Task: estimate the PBE result for CdZn3O4 (Cm) (+2% uniaxial strain along [100]).
Answer: a-axis length 12.63 angstrom, lattice parameter b 3.344 angstrom, lattice parameter c 5.862 angstrom, mass density 5.706 g/cm^3, average nearest-neighbor distance 2.030 angstrom and minimum first-shell coordination distance d_min of Zn 1.984 angstrom

Q: What does SevenNet-0 (machine-learned potential) give for MgCdIn4O8 (F-43m) (-1% uniaxial strain along [110])?
A: The E_strain is 0.528 meV atom⁻¹ and the uniaxial normal stress (compression negative) is -1.226 GPa.

Q: What does MACE-MPA-0 (machine-learned potential) give for CdMgSSe (P3m1)?
A: The bulk modulus B0 is 46 GPa.

Q: What does PBE give for HfZrN2 (P-6m2) (-3.6% biaxial strain in the (0001) plane) (remark: without LO-TO splitting)?
A: The ω_max(Γ) is 634 cm-1.